Computed values

Ge(001)-(2×1)-H surface, reaction GeH3(g) + H* → GeH4(g) (abstraction by a radical) at a surface Ge atom, in-plane supercell area 2.56 nm² | HSE06-D3(BJ)//r²SCAN+rVV10 with a ωB97M-V cluster correction (remark: not checked against measurements) | adsorption energy of the reactant before it reacts (negative values mean binding): -0.24 eV | ΔE_rxn from the separated reactants to the separated products: -0.57 eV | energy of reaction from isolated reactants to adsorbed products, before any product desorbs: -0.89 eV | desorption energy of the gaseous product: 0.32 eV
Cl-terminated α-cristobalite SiO2(101) (4.9 Cl nm⁻²), etch step (*O)3SiCl + HCl(g) → (*O)2SiCl2 + *OH (HCl breaking the Si-O back bond), A_cell = 1.63 nm² | r²SCAN+rVV10 (remark: not checked against measurements) | ΔE_ads prior to reaction (< 0 when bound): -0.19 eV | E(product) − E(separated reactants): 0.79 eV | reaction energy at the most favourable site found (product relative to separated reactants): 0.19 eV
Si(100)-(2×1), with one Cl on each dimer atom, etch step Cl(g) → Cl (on its neighbour Si), with none of the surface's bonds parted (the first reaction of Cl• near the C-Si back bond of (*Si)2(*SiCl)CCl; C in place of the reacting Si atom), 1.18 nm² cell | RPBE//r²SCAN+rVV10 (remark: not checked against measurements; without the halogen atom's spin-orbit coupling) | ΔE_ads before reaction (negative if bound): -0.18 eV